Calculated properties

| Formula | Symmetry | System | Method | Remark | Result |
|---|---|---|---|---|---|
| N out-diffusion at the Mo(100) surface | - | 1.3 × 10¹⁴ N atoms/cm², migration from the most favorable site 2.15–4.3 Å deep to the most favorable one no deeper than 2.15 Å | rev-vdW-DF2 | this method missed its lab check | overall energy barrier without zero-point correction 0.96 eV; barrier zero-point correction ΔZPE -0.02 eV; ν0(300 °C) 6.7e+12 s⁻¹ |
| amorphous In-Zn oxide (In:Zn = 2:1) | - | Zn atom (bonded to 4 O; 2.52 Å from the defect) at interstitial H (charge -1; as a hydroxyl; nearest metals Zn at 2.5 Å, In at 2.5 Å, Zn at 2.5 Å, In at 2.9 Å and Zn at 3.1 Å) | DFT-r2SCAN | not checked against measurements; a learned potential made the glass; it may ionize in a larger cell; metals trap two of the electrons, and in HSE06 such forms are almost never as stable as charge +1; without the cell's charged background, about 0.2 eV higher per unit of positive charge; with the core hole its sign may differ | Zn 1s XPS binding energy shift (initial-state approximation) referenced to the mean of all Zn sites in the defect-free film -0.05 eV; initial-state chemical shift of the Zn 1s XPS binding energy from the same atom's defect-free value 0.42 eV |
| a free-standing (-111) film of 6 cation layers cut from monoclinic (P21/c) ZrO2 | - | bare, doped with 1 La for Zr and 1 F for O per 44 Å² cell, dopants in the outermost cation layer | PBEsol on r2SCAN+rVV10 geometries | not checked against measurements | lanthanum dissolution energy (hexagonal La2O3 + HF in, monoclinic ZrO2 + H2O out) -2.188 eV per La; doping-induced shift of the dopant-side vacuum level relative to the far-side vacuum level -0.74 eV |
| a-GaZnO (Ga:Zn = 2:1) | - | O atom (bonded to 1 Ga and 3 Zn; 3.72 Å from the defect) at interstitial H (charge +1; as a hydroxyl; nearest metals Ga at 2.4 Å, Ga at 2.4 Å, Ga at 2.6 Å, Ga at 2.9 Å and Ga at 2.9 Å) | DFT-r2SCAN | not checked against measurements; a learned potential made the glass; includes a lasting rearrangement of the glass; without the cell's charged background, about 0.2 eV higher per unit of positive charge; with the core hole its sign may differ | O 1s XPS binding energy shift (initial-state approximation) referenced to the mean of all O sites in the defect-free film 0.66 eV; initial-state chemical shift of the O 1s XPS binding energy from the same atom's defect-free value 0.25 eV |
| one-electron, one-H⁺ reduction of [WO2F2(H2O)2] to [WOF2(OH)(H2O)2] in aqueous solution | - | - | PBE0-D3(BJ)/SMD//B3LYP-D4 with 12 explicit outer waters | the method's mean absolute error on like measurements is 0.19 V | E°_red (vs. SHE) -0.55 V |
| a-GaZnO (Ga:Zn = 1:1) | - | Zn atom (bonded to 4 O; 3.92 Å from the defect) at an O vacancy (charge +2; the missing O was bonded to 1 Ga and 3 Zn; nearest metals Ga at 2.1 Å, Zn at 2.2 Å, Zn at 2.3 Å, Zn at 2.4 Å and Zn at 3.7 Å) | LAK on r2SCAN geometries | such values missed their lab check; a learned potential made the glass | QCC C_Q for Zn-67 -10.4 MHz |
| gas-phase reaction Hf(CH3)2Cp2 + Si(OH)(OSiH3)3 → Hf(CH3)2Cp(OH) + Si(OSiH3)3(cyclo[CHCHCHCHCH]) | - | second reactant: a molecular model of a lone silanol; surface modeled: silica | r2SCAN-D4 on a saddle from the learned potential OrbMol-v2 | not checked against measurements; DFT didn't confirm this saddle | singlet transition-state energy without ZPE relative to the free reactants 121.3 kJ/mol |
| antipolar orthorhombic (Pbca) HfO2 with Y on 6.25% of the cation sites and Nb on 6.25% of the cation sites | - | clamped to the polar phase's (001) plane at +2% biaxial strain, in its own lowest orientation, one quasi-random Hf28Y2Nb2O64 cell | r2SCAN+rVV10 | not checked against measurements | film energy relative to the polar orthorhombic phase (Pca2_1) film -22.6 meV per formula unit |
| HfZrO4 | Cmmm | substitutional Sc impurity at the Zr site (Sc_Zr) | DFT-HSE06 | - | Sc–O nearest-neighbour bond length for charge +1 1.99 Å; Sc off-site displacement, q = +1 0.30 Å; Sc–O nearest-neighbour bond length for charge -1 2.12 Å; Sc off-site displacement, q = -1 0.00 Å |
| wurtzite AlN | - | B–Ca complex (B_Al–Ca_Al), lowest-energy structure taken separately for each charge | DFT-r2SCAN | not checked against measurements | acceptor ionization energy (0/-) 1.05 eV; dε(0/-1)/dP, referenced to the VBM -12 meV/GPa; shift per unit pressure of the (0/-1) trap depth measured from the conduction band edge, EC − ET 54 meV/GPa |
| unsupported 6-cation-layer ZrO2 (101) slab cleaved from the tetragonal P42/nmc phase | - | 3.6 × 3.6 × 5.2 Å cell setting, bare surfaces, 2 Zr replaced by Dy in the 2nd cation layer and 1 O removed from the slab per 45 Å² cell | r2SCAN+rVV10 | not checked against measurements | average effective coordination number of Dy 7.6; average nearest-neighbor bond length of Dy 2.322 Å; average net Bader charge per Dy atom 2.13 e; min. Dy–Dy pair distance 3.63 Å; minimum distance r_min from Dy to the O vacancy site 4.05 Å; average change in host bond vectors far from the dopant sites 0.03 Å |
| Ge(111) surface with each topmost Ge atom bonded to one H atom | - | etch step (*Ge)SiH2(OH) + H2O(g) → *GeH + SiH2(OH)2(g) (H2O breaking the last Si-Ge back bond), 1.25 nm² surface cell | RPBE//r2SCAN+rVV10 | not checked against measurements | ΔE_ads prior to reaction (< 0 when bound) -0.15 eV; E_rxn (non-interacting products minus non-interacting reactants) -0.77 eV; reaction energy from separated reactants to adsorbed products -0.62 eV; desorption energy of the gas-phase product -0.16 eV |
| the aqueous oxidation of the Si-Si bond of SiH(OH)-Si on an edge of a ten-atom cage cut from silicon and capped with H, as on a (100) face (a cluster model of silicon) by H2O2 with HCl | - | 3 further explicit waters, etchant at 1 mol/L, its parts already together, multistep oxidation | ωB97M-V/SMD//B3LYP-D4 | this method missed its lab check | Gibbs energy change ΔG for forming the prereaction complex from the separated reactants at 25 °C 19.7 kJ/mol; ΔG of the adduct intermediate with respect to the separate reactants at 25 °C 46.5 kJ/mol; relative Gibbs energy of TS2 at 25 °C (forming Si–O, breaking Si–Si and O–O, 2 H transfers, separated reactants = 0) 101.5 kJ/mol; G(product complex) − G(separated reactants) at 25 °C -494.2 kJ/mol |
| a-InGaO (In:Ga = 1:2) | - | Ga atom (bonded to 4 O at 1.82 to 1.88 Å) (the lower in coupling of 2 such), pristine, quenched model 5 | DFT-r2SCAN | such values missed their lab check; a learned potential made the glass | ⁷¹Ga quadrupolar coupling constant C_Q -13.6 MHz; electric field gradient asymmetry parameter 0.60 |
| am-HfO2 with a surface OH concentration of 6.7 per nm² | - | surface Hf atom (bonded to 6 O, and to O of the adsorbate; 3.0 Å below the adsorbate-free surface's top heavy atom) beside intact adsorbed SiMe3(OH), adsorption density 0.84 nm⁻² | r2SCAN ΔSCF on r2SCAN+rVV10 geometries | its lab check passed, but had no case like this; one small patch, and a learned potential made the glass; its calibration, in a metal, may not carry over; less sure for a transition metal in a compound | BE(Hf 4f7/2) relative to E_vac of the surface prior to adsorption (single-line experimental calibration) 20.97 eV |
| CuAu-type InGaAs2 | - | Zn–H complex (Zn_Ga–H_i), In and Ga in alternate (001) planes (the real alloy is mostly random), charge 0, Cs symmetry, local vibrational mode: the 2nd highest of 3, a bend or wag of H across its bond to As | PBEsol at r2SCAN's lattice | - | ω_harm (64-site cell, 1 k-point) 512 1/cm |